DFT results

* single ruthenium adatom on Cu(100) whose surface layer is a quarter W: GGA-PBEsol (remark: a lower site may have been missed; the added element's arrangement is assumed) closest W separation at the diffusion saddle point (lowest-barrier hop) 2.14 Å, adatom height at the transition state of the easiest hop, relative to the clean surface's outermost atom 1.59 Å, Bader charge at the saddle point for the most favorable hop -0.17 e, unsigned Hirshfeld spin moment of the adatom in the transition state for the easiest hop 0.00 Bohr magnetons
* a single Ti adatom at a close-packed step of W(110): r2SCAN+rVV10 (remark: the slab's magnetism may be an artefact) distance to the nearest W atom at the step's foot 2.56 Å, Bader charge at the step's foot 0.97 e, magnitude of the Hirshfeld spin moment at the step's foot 0.82 Bohr magnetons